* ScAl (space group Pm-3m), dissolved Sn, rich limits set by the pure elements or spontaneous vacancies, ignoring other compounds: PBEsol on r2SCAN geometries (remark: the same calculation in r2SCAN missed its lab check; may not be converged with the cell's size; this route is in doubt) Q (V_Sc mechanism, equilibrium, Sc-rich, from the most stable site) 4.60 eV, equilibrium activation energy for diffusion by the Sc vacancy mechanism, relative to its most stable site (Al-rich limit) 1.80 eV